Formula	Space group	Case	Method	Remark	Result
Pt3Ni2CuAl9	P3m1	-	GGA-PBEsol	-	density of states within about 0.4 eV of the Fermi level 0.208 states/eV per atom
tetragonal Al6 Cu1 Ti1	P4/mmm	neutral Ti antisite on the Cu site (Ti_Cu), 32-atom cell	GGA-PBEsol	-	density of states within about 0.4 eV of the Fermi level 0.498 states/eV per atom
monoclinic N6 Y1 Zr5	C2/m	-	SG4	-	density of states within about 0.4 eV of the Fermi level 0.308 states/eV per atom
tetragonal O5 Sr2 Ti2	P4/mmm	neutral Sr interstitial (Sr_i), 36-atom cell	BEEF-vdW	-	density of states within about 0.4 eV of the Fermi level 0.374 states/eV per atom
rhombohedral Au2 Mg4 Zn1	R-3m	neutral missing Mg atom (V_Mg) (13-fold site), 28-atom cell	GGA-PBEsol	-	density of states within about 0.4 eV of the Fermi level 0.342 states/eV per atom
monoclinic Ca2 Co1 Mg1 Rh1	C2/c	-	HISS	-	density of states within about 0.4 eV of the Fermi level 0.376 states/eV per atom; spin polarisation near the Fermi level -1.89 %; largest spin moment on one atom 2.005 μB
PdTe2	P-3m1	Si substituting for Pd, 1 in 9	GGA-PBEsol	-	density of states within about 0.4 eV of the Fermi level 0.432 states/eV per atom
hexagonal Al1 Ir1 Lu1	P-62m	Sn substituting for Al (Sn_Al), 11.1% Sn	r2SCAN meta-GGA	-	density of states within about 0.4 eV of the Fermi level 0.484 states/eV per atom
tetragonal Ga1 Ni6 Ta1	P4/mmm	-	mBEEF	doubtful: the average over energy may be far from the value at the Fermi level itself, and can even change the other way	density of states within about 0.4 eV of the Fermi level 0.439 states/eV per atom
tetragonal Mo1 Si2 Zr2	P4/mbm	In substituting for Si (In_Si), 1 in 12	r2SCAN meta-GGA	-	density of states within about 0.4 eV of the Fermi level 0.374 states/eV per atom
orthorhombic Ge3 Ta3 Ti2 V1	Amm2	-	optPBE-vdW	-	density of states within about 0.4 eV of the Fermi level 0.842 states/eV per atom; energy of mixing from TiTaGe and VTaGe in the P-62m structure 15.54 meV/atom
tetragonal Co1 Cu2 Ru1	P4/mmm	Ag substituting for Ru (Ag_Ru), 1 in 9	GGA-PBEsol	-	density of states within about 0.4 eV of the Fermi level 1.131 states/eV per atom; spin polarisation near the Fermi level -34.52 %; largest spin moment on one atom 1.742 μB